[rVV10] MgVI4 (R-3m), +2.4% uniaxial strain along [11-20]: lowest optical phonon at the zone centre (negative if imaginary) = 18.52 cm⁻¹